Computed values

1. hexagonal SrAgBi (space group P63/mmc): r²SCAN+rVV10 pressure coefficient dω/dp of the highest optical phonon 5.1 cm-1/GPa, mode Grüneisen parameter γ of the highest optical phonon 1.40, lowest mode Grüneisen constant from 50 cm-1 upwards 1.1, modulus of volume elasticity 39 GPa
2. tetragonal KCu4S3 (space group P4/mmm): r2SCAN pressure coefficient dω/dp of the highest optical phonon 5.6 cm-1/GPa, mode Grüneisen parameter γ of the highest optical phonon 1.01, lowest mode Grüneisen constant from 50 cm-1 upwards 0.91, modulus of volume elasticity 52 GPa